Calculated properties

At the PET-OMAD-S (machine-learned potential) level, ordered MgS₀.₅Se₀.₅ (R3m) shows an elastic constant C44 of 12.46 GPa, a Poisson's ratio (Hill average) of 0.366, a longitudinal speed of sound in a polycrystal of 5.037 km/s, a transverse speed of sound in a polycrystal of 2.313 km/s and an elastic Debye temperature of 267.9 K.